With GGA-PBE, we obtain for MoTa$_2$N$_3$ in P-62m a resistivity times mean free path, ρλ (mean over directions) of 11.53 10⁻¹⁶ Ω m², a resistivity times mean free path, ρλ (in the basal plane) of 15.59 10⁻¹⁶ Ω m² and a resistivity times mean free path, ρλ (along c) of 7.574 10⁻¹⁶ Ω m².
With GGA-PBE, we obtain for Al$_2$GaScN$_4$ in P-42m a volume of 11.9 Å³ per atom.
Calculations on HgZnTe2 in P3m1 with PBEsol+U yield a computed band gap of 0.00 eV.
With r²SCAN+rVV10, we obtain for Hf3Ge3N8 in P-6 a hole mass (harmonic mean over directions) of 1.331 m_e.